| Compound | Space group | System | Theory | γ_surf [J/m2] |
|---|---|---|---|---|
| (100) MgGaNO surface | Pca21 | 11.2 Å film | PBEsol | 1.58 |
| (11-20) KLiRhF6 surface | P312 | 7.8 Å film | PBEsol | 0.81 |